DFT results

formula  symmetry  system  theory  remark  result
interstitial H near the interface of SiO₂ on the polar faces of 4H-SiC  -  4.7 Å into the 4H-SiC from interface 2, the C face, (000-1), of 4H-SiC against SiO2, bonded to 1 C + 1 Si at charge +1, bonded to 3 Si at charge -1, Fermi level at the VBM of 4H-SiC, against H2 molecules  r2SCAN  one site in one model; not checked against measurements  formation energy of the +1 charge state 1.03 eV; formation energy of the 0 charge state 2.87 eV; formation energy of the -1 charge state 3.79 eV
F at an interstitial site in amorphous In-Zn oxide (In:Zn = 1:2 at. ratio)  -  fluoride site at q = -1, F–Zn bond lengths 1.97, 2.05 and 2.40 Å, E_F at the CBM, referenced to ½F₂  HISS  a learned potential made the glass; not checked against measurements; one site in one model  energy required to form the defect in charge state -1 -3.55 eV
SiH2F adsorbed on Ni/Si-terminated NiSi(111)  -  -  rev-vdW-DF2  this method missed its lab check  formation energy w.r.t. HF(g) + SiH₄(g) + H₂(g) -1.96 eV
CC(O)CHC(C)O on the (211) surface of rhodium precovered with 5.6 oxygen atoms per nm²  -  slab cell with a surface area of 1.07 nm²  optB88-vdW//rev-vdW-DF2  the same calculation in rev-vdW-DF2 missed its lab check on clean surfaces; the layer rearranges into a higher form than its reference, and a lower one may exist; the search may have missed a lower arrangement of the layer  formation energy w.r.t. CH₄(g) + H₂O(g) + H₂(g) 7.43 eV; ΔΔE_ads vs. clean surface (positive = weaker binding) 1.54 eV
Al(C₂H₅)Cl/NiAl(110) with mixed Al/Ni termination  -  -  optB88-vdW//rev-vdW-DF2  the same calculation in rev-vdW-DF2 missed its lab check  formation energy ΔE_f with respect to solid aluminum and gaseous CH₄, HCl and H₂ -1.24 eV
F_O defect in a-In-Ga-O (In/Ga = 2/1)  -  O site, d(O–Ga) = 1.92, 1.93 Å and d(O–In) = 2.12, 2.17 Å in the defect-free cell, E_F = E_CBM, chemical potentials from ½F₂ and ½O₂  HISS  a learned potential made the glass; not checked against measurements; one site in one model  energy required to form the defect in charge state +1 -0.42 eV; energy required to form the defect in charge state -1 1.68 eV
H interstitial at SiO₂/polar GaN interfaces  -  3.6 Å into the amorphous SiO2 from interface 2, the N face, (000-1), of GaN against SiO2, bonded to 1 O at charge +1, bonded to 1 Ga at charge -1, Fermi level at the VBM of GaN, against H2 molecules  r2SCAN  one site in one model; not checked against measurements  formation energy of the +1 charge state -2.23 eV
fluorine incorporated in place of oxygen in an amorphous oxide of In, Ga and Zn in the atomic ratio 2:2:1  -  O site, d(O–Zn) = 1.98, 1.99 Å and d(O–In) = 2.13, 2.33 Å in the defect-free cell, E_F = E_CBM, chemical potentials from ½F₂ and ½O₂  HSE06  a learned potential made the glass; not checked against measurements; one site in one model  energy required to form the defect in charge state +1 -1.02 eV; energy required to form the defect in charge state -1 -0.33 eV
N on O's site in amorphous In-Ga-Zn oxide (In:Ga:Zn = 4:1:1)  -  at an O site originally bonded to Ga at 1.98 Å, In at 2.11 Å, In at 2.23 Å, In at 2.43 Å, Fermi level at the conduction band minimum, against ½N2 and ½O2  HISS  a learned potential made the glass; not checked against measurements, and a related check on crystals missed; a single hole may be bound too weakly; one site in one model  energy required to form the defect in charge state 0 5.29 eV
Pt(CO)2 adsorbed on Si-terminated PtSi(011) (axes b < a < c)  -  -  RPBE//rev-vdW-DF2  the same calculation in rev-vdW-DF2 missed its lab check  formation energy ΔE_f with respect to solid platinum and gaseous CH₄, H₂O and H₂ 3.25 eV
H_i point defect near the interface of a-Al₂O₃ on a-InGaZnO₄  -  host a-InGaZnO₄, depth from interface 2: 6.5 Å, bonded neighbors: 1 O at q = +1, 2 Zn at q = -1, Fermi level: VBM of a-InGaZnO₄, reservoir: H₂ molecules  r2SCAN  one site in one model; not checked against measurements  formation energy of the +1 charge state -2.16 eV; formation energy of the -1 charge state 3.11 eV
Mo(NH)I₂ on Mo/N-terminated β-Mo₂N(001)  -  -  r²SCAN+rVV10//rev-vdW-DF2  the same calculation in rev-vdW-DF2 missed its lab check; the program warned about an electronic state; some starts fell apart, so it may be short-lived  formation energy ΔE_f with respect to solid molybdenum and gaseous HI, NH₃ and H₂ -4.39 eV
AlCV₂  P6₃/mmc  neutral missing aluminum atom  optB86b-vdW on r²SCAN geometries  not checked against measurements  E_f (bulk Al reference) 2.86 eV
CHCHCHCHCHCH adsorbed on Mo(110)  -  -  r²SCAN+rVV10//rev-vdW-DF2  the same calculation in rev-vdW-DF2 missed its lab check  formation energy relative to CH₄(g) and H₂(g) 4.14 eV
CH₃N(C)CH(O)CHN(C)CH₃ on Co(0001)  -  -  r²SCAN+rVV10//rev-vdW-DF2  the same calculation in rev-vdW-DF2 missed its lab check  formation energy relative to CH₄(g), NH₃(g), H₂O(g) and H₂(g) 8.86 eV
self-trapped holes (a peroxide at charge +2) in amorphous InGaZnO4 (cooled at 3 K/ps)  -  on atoms within a few Å of an O site at the top of the valence band, originally bonded to Zn at 1.89 Å, Zn at 1.94 Å, Zn at 1.99 Å, Zn at 2.10 Å, Fermi level at the conduction band minimum, against the perfect film  HISS  a learned potential made the glass; not checked against measurements, and a related check on crystals missed; a single hole may be bound too weakly; one site in one model; a lower form of another sort isn't counted  energy required to form the defect in charge state +1 2.69 eV